Calculated properties

Ga2AlPAs2 (Imm2), (010) surface, 11.9 Å film by DFT-LDA → valence band maximum below the vacuum level 5.25 eV
WZ gallium(III) arsenide, (11$\bar{2}$0) slab, t$_{film}$ = 4.1 Å by PBE0@PBE → valence band maximum below the vacuum level 6.29 eV; vs expt.: GaAs (F-43m): ionisation energy = 5.56 eV
orthorhombic ordered Ga$_{0.4}$Al$_{0.6}$Sb (Imm2), (1 0 0) slab, t$_{film}$ = 4.4 Å by GGA-PBEsol → valence band maximum below the vacuum level 5.02 eV
Sc2InGaO6 (P-3m1), (10-10) surface, 8.7 Å film by GGA-PBEsol → valence band maximum below the vacuum level 5.92 eV
matlockite-type bismuthyl iodide, freestanding sheet, 1-layer-thick film by optB88-vdW → valence band maximum below the vacuum level 6.48 eV
GeBiSbTe4, two-dimensional crystal by DFT-LDA (remark: doubtful) → valence band maximum below the vacuum level 5.29 eV
orthorhombic zinc silicon nitride (Pna2$_{1}$), (1 0 0) slab, t$_{film}$ = 5.2 Å by AM05 → valence band maximum below the vacuum level 5.52 eV
orthorhombic ordered Sn$_{0.5}$Si$_{0.5}$O$_{2}$ (Cmmm), (0 1 0) slab, t$_{film}$ = 9.7 Å by HSE06@PBE → valence band maximum below the vacuum level 8.30 eV
trigonal In$_{2}$AlSb$_{2}$As (P3m1), (11$\bar{2}$0) slab, t$_{film}$ = 6.6 Å by GGA-PBE → valence band maximum below the vacuum level 4.65 eV
MgMnZn$_{2}$Cl$_{8}$, freestanding sheet by PBE0 → valence band maximum below the vacuum level 8.37 eV
beta-indium(II) selenide (P6$_{3}$/mmc), freestanding sheet, layer count 2 by DFT-LDA → valence band maximum below the vacuum level 5.88 eV
Bi2PCl2I (Pmn21), sheet, 2 layers by HSE → valence band maximum below the vacuum level 5.47 eV